First-principles data

With LDA on r²SCAN+rVV10 geometries, we obtain for a shorted thin-film capacitor of wurtzite-structured Zn<sub>0.67</sub>Mg<sub>0.33</sub>O(0001) with Al-terminated RhAl(001) as top and bottom electrodes (8 cation planes thick, ordered alloy with zigzag chains of the rarer cation, CsCl-type RhAl strained to fit the film, single domain) (remark: the same calculation in r2SCAN+rVV10 missed its lab check; the electrode is strained by up to 5.8%; an interface reacted; a band edge is near the Fermi level in r2SCAN+rVV10, so carriers may spill into the film; includes any change in the interface's bonding) an electron barrier change ΔΦ<sub>n</sub> upon polarization switching (away from the electrode minus toward it) of -0.52 eV.